DFT results

According to HISS, NaTaO3 (Pm-3m) (on the lattice of NaUO3) (remark: doubtful) has an electron effective mass m* of 0.50 m0. At the AM05+U level, Cu6TaVTe8 (P-4m2, No. 115) shows an electron effective mass m* of 1.78 m0. At the mTASK level, MoS3 (P63, No. 173) shows an electron effective mass m* of 0.78 m0. At the DFT-LDA level, WSCl4 (P-1, No. 2) shows an electron effective mass m* of 2.45 m0. According to rVV10, C26H16Te2 (P2/c, No. 13) has an electron effective mass m* of 5.18 m0. At the GGA-PBEsol level, high quartz (SiO2) (-0.8% axial strain in the [0001] direction) shows an electron effective mass m* of 0.53 m0. In experiments on SiO2 (amorphous), the electron mass is 0.5 m_e (film, tunnelling effective mass, thermally grown thin oxide, Fowler-Nordheim tunnelling). At the GGA-PBEsol level, rhombohedral LiNbO3 (R3c, No. 161) (remark: doubtful) shows an electron effective mass m* of 1.31 m0. According to WC, Ge2MgSSe2 (P-3m1, No. 164) has an electron effective mass m* of 0.15 m0. At the DFT-LDA level, Cs2SnF6 (Fm-3m) shows an electron effective mass m* of 0.66 m0. At the WC level, K2TiWN4 (I-4, No. 82) shows an electron effective mass m* of 0.74 m0. At the r2SCAN+rVV10+SOC level, LuOBr (Pmmn, No. 59) shows an electron effective mass m* of 0.38 m0. At the PBEsol+U level, NiO (R-3m, No. 166) shows an electron effective mass m* of 1.13 m0. According to rSCAN, ZrPtS4 (P2/m, No. 10) has an electron effective mass m* of 0.45 m0. According to AK13, NOClF4 (I4cm) (at 1 GPa) (remark: doubtful) has an electron effective mass m* of 3.08 m0. According to HSE06 hybrid DFT, Ga6PAs5 (C2, No. 5) (+3% axial strain in the [100] direction) has an electron effective mass m* of 0.06 m0. At the GGA-PBEsol level, Yb2O2Se (P-3m1, No. 164) (external pressure of 3 GPa) (remark: doubtful) shows an electron effective mass m* of 0.41 m0. At the HSE06 hybrid DFT level, Sr2GeS3 (C2/c, No. 15) (remark: doubtful) shows an electron effective mass m* of 0.65 m0. According to rVV10, C2H6N10O2 (P-1, No. 2) ((001) in-plane biaxial strain of +2%, no out-of-plane cell relaxation) (remark: doubtful) has an electron effective mass m* of 5.28 m0. At the GGA-PBEsol level, NaLiZnTe2 (P3m1, No. 156) (under biaxial strain of -1.5% in the (0001) plane) shows an electron effective mass m* of 0.12 m0. At the HSE06+D3 level, FeN3O3Br (P63mc, No. 186) (external pressure of 3 GPa) (remark: doubtful) shows an electron effective mass m* of 4.57 m0. According to v2-sregTM, SOBr2 (P21/m) has an electron effective mass m* of 1.97 m0. According to rVV10, C3H12GaN (R3m) (at 8 GPa) (remark: doubtful) has an electron effective mass m* of 1.59 m0. According to HSE06 hybrid DFT, KSrHgSb (P-43m) (remark: doubtful) has an electron effective mass m* of 0.40 m0. At the GGA-PBEsol level, karrooite (MgTi2O5) (shear strain of +5.4% between the [010] and [100] directions) (remark: doubtful) shows an electron effective mass m* of 1.76 m0. At the GGA-PBEsol level, Y4SiO8 (C2/m, No. 12) (external pressure of 1.5 GPa) shows an electron effective mass m* of 0.56 m0. According to non-SCC DFTB+LJ (tight binding), CH4 (I-43m, No. 217) (remark: doubtful) has an electron effective mass m* of 5.01 m0. According to DFT-LDA, C8H12S4 (P-1) (at 1.5 GPa) (remark: doubtful) has an electron effective mass m* of 2.23 m0. At the HSE06 hybrid DFT level, BePb3S4 (I-42m) shows an electron effective mass m* of 0.82 m0. At the WC level, LuHfNO2 (Imma, No. 74) shows an electron effective mass m* of 0.34 m0. According to SOGGA11, C12H8AgN5O3 (C2, No. 5) (external pressure of 3 GPa) has an electron effective mass m* of 2.49 m0. At the rVV10 level, C7H6N4Te (P-1, No. 2) (remark: doubtful: the cell isn't fully relaxed) shows an electron effective mass m* of 3.17 m0. According to r2SCAN meta-GGA, Be2Cd3SSe4 (I-4m2, No. 119) (under biaxial strain of +3% in the (001) plane) has an electron effective mass m* of 0.16 m0.